| formula | theory | remark | harmonic free energy of adsorption at 10 Pa (200 °C) [eV] | harmonic free energy of adsorption at 10 Pa (300 °C) [eV] | harmonic free energy of adsorption at 10 Pa (400 °C) [eV] |
|---|---|---|---|---|---|
| AlH2Cp adsorbed on Al-terminated NiAl(100) | r²SCAN+rVV10//rev-vdW-DF2 | the same calculation in rev-vdW-DF2 missed its lab check on binding energies; an adsorbate's ring lies on the surface, and has nearly left its metal | -2.24 | -1.91 | -1.59 |